First-principles data

According to r2SCAN, hexagonal Ti2Nb3CN4 (P-6m2) has a wavenumber of the lowest-lying optical phonon at the Brillouin zone centre (negative if imaginary) of 86.52 1/cm.